Task: estimate the rev-vdW-DF2 result for rhombohedral AlS (space group R$\bar{3}$m) (in the unit cell of GaS).
Answer: computed minimum direct band gap 2.446 eV

Task: estimate the B1WC result for orthorhombic Li$_5$NBr$_2$ (space group Immm) (sheared by +1.12% between the [010] and [100] axes).
Answer: computed minimum direct band gap 3.480 eV, E$_{strain}$ 0.167 meV per atom and shearing stress (τ) 0.287 GPa